First-principles data

Q: What does LDA give for a film with its surfaces parallel to the (001) planes of In (about 11 Å thick, with Cu for the outermost In)?
A: The calculated band-gap energy is 0.0 eV.

Q: What does optB88-vdW give for tetragonal BaLaGaO$_4$ (space group I4mm, tetragonal)?
A: The calculated band-gap energy is 3.1 eV.